Calculated properties

hcp Ru(10-10) dosed at random with O to 7.6 atoms/nm² and then annealed (mean of 2 samples, cut with its top layer 0.78 Å above the next, 92 Å² surface cell) was studied in r2SCAN meta-GGA (remark: the samples are probably one ordered structure), where its mean interatomic distance of bonded Ru–O pairs linking added atoms and substrate equals 2.03 angstrom.